Simulation summary

Crystal  System  Functional  Remark  d(Cl–Zr) [Å]  Cl–Al bond length to the surface [Å]  Height relative to the topmost heavy atom of the surface before adsorption [Å]
bare amorphous Al2O3  Cl atom (in Cl3Zr; bonded to Zr, and to Al of the surface) of reacted ZrCl4 (split into Cl3Zr (on Al and O) and Cl (on Al)), coverage 0.90 per nm²  r2SCAN+rVV10  one small patch, and a learned potential made the glass; other products may be lower  2.54  2.30  1.9